DFT results

luzonite AlGa3As4 (space group P-43m), Cd substituting for Ga, 1 in 12 by PET-OMAD-S (machine-learned potential) -> substitutional energy 0.90 eV
Ga3Al4P7 (space group R3m), zinc substitutional on gallium (Zn_{Ga}) (site 3 of 3), substituted fraction x = 1/9 by SevenNet-l3i5 (machine-learned potential) -> substitutional energy 0.41 eV
Sn3CGe2 (space group P3m1), Sb substituting for Sn (next to 4 Ge), 1 in 12 by MACE-MPA-0 (machine-learned potential) -> substitutional energy 0.37 eV
MgZn4SSe4 (space group R3m), B substituting for Zn (site 2 of 4), 1 in 12 by PBE (remark: doubtful: it includes the strain energy of another functional's geometry) -> substitutional energy 3.37 eV
tsumoite (bismuth monotelluride), chlorine substitutional on tellurium (Cl_{Te}) (site 3 of 3), substituted fraction x = 1/18 by LDA (remark: doubtful: it includes the strain energy of another functional's geometry) -> substitutional energy -0.42 eV
In4Te2SeS (space group P3m1), Sb substituting for S, 1 in 4 by PET-OMat-S+D3(BJ) (machine-learned potential) -> substitutional energy 1.45 eV
HfSSe (space group R3m), phosphorus substitutional on selenium (P_{Se}) (site 2 of 2), substituted fraction x = 1/8 by PBEsol (remark: doubtful: it includes the strain energy of another functional's geometry) -> substitutional energy 2.18 eV
ScVSi2S2 (space group P4mm), titanium substitutional on vanadium (Ti_{V}), substituted fraction x = 1/4 by PW91 (remark: doubtful: it includes the strain energy of another functional's geometry) -> substitutional energy -1.43 eV